Task: estimate the LAK result for a stack of monoclinic HfO2(010) between W(110) electrodes with 5.6 more O per nm² (remark: one small model of the interface).
Answer: Bader charge transfer to the electrode per interface area, in electrons gained -7.48 per nm²

Q: What does r²SCAN give for an extra Na atom in organosilicate glass (SiCOH) with one methyl group to three Si (charge +1, mean over cells) (remark: the glass is a bond-switching model)?
A: The q_Bader(Na) at the migration saddle is 0.93 e, the total magnetization at the diffusion saddle point is 0 μ_B, the nearest-neighbor distance of Na at the transition state of migration is 2.38 Å and the distortion energy of the amorphous matrix at the saddle point for migration is 0.40 eV.

Q: What does r²SCAN give for N on C's site next to S on C's site in 4H-SiC [P63mc] (4H polytype, charge +1, Cs symmetry, atom: the defect's N, with 4 Si as neighbours)?
A: The on-site IFC along the stiffest principal axis (rest of the lattice fixed) is 24.1 eV/Å², the middle eigenvalue of the on-site force-constant matrix with all other atoms held fixed is 19.5 eV/Å² and the minimum principal value of the onsite force-constant tensor Φii (all other atoms clamped) is 9.48 eV/Å².

Q: What does rev-vdW-DF2 give for Cu_1 on monolayer MoSe₂ (remark: the same calculation in r2SCAN+rVV10 missed its lab check on metal adatoms)?
A: The energy of adsorption from the free atom (negative for stable adsorption) is -1.250 eV.

Q: What does HSE06 give for a missing Al atom (V_Al) in wurtzite AlN [#186] (charge -1, spin 1, about Cs symmetry, nucleus: Al with 4 N at 1.87 to 1.93 Å, 1.87 Å from the atom with the most spin, mean of 2 alike) (remark: the isotropic part lacks core polarization)?
A: The ²⁷Al isotropic hyperfine coupling constant is -13.8 MHz and the ²⁷Al dipolar hyperfine coupling b (A∥ = a_iso + 2b) is 0.47 MHz.

Task: estimate the ωB97M(2)//PBE0-D3(BJ) result for the gas-phase reaction TeCl(NHtBu) → TeCl + NHtBu (remark: not checked against measurements; spin-orbit coupling is treated only roughly).
Answer: reaction enthalpy for bond cleavage at 298 K 229.6 kJ/mol

Q: What does rev-vdW-DF2 give for Ni(CH3NC(CH3)NCH2)(Me-amd) adsorbed on Ni/Si-terminated NiSi(111) (Me-amd: N,N'-dimethylacetamidinate)?
A: The d_C–C of the adsorbed species is 1.50 Å and the longest intra-adsorbate Ni-N bond length is 2.23 Å.

Task: estimate the RPBE//r2SCAN+rVV10 result for the reaction Cl(g) → Cl(surface) on TiN (100) surface, bare before adsorption, with 2.8 × 10¹⁴ Cl atoms/cm² adsorbed (A = 0.71 nm² per surface cell) (remark: not checked against measurements).
Answer: mean reaction energy between zero coverage and this coverage -3.44 eV